First-principles data

At the DFT-PBEsol level, HfMn₂P₂ (I4/mmm) shows a DOS within ~0.4 eV of EF of 0.750 states/eV per atom.

According to DFT (r2SCAN), La₂Cu₂Zn₄SiGe (Pmm2) (1/1 superlattice) has a DOS within ~0.4 eV of EF of 0.352 states/eV per atom.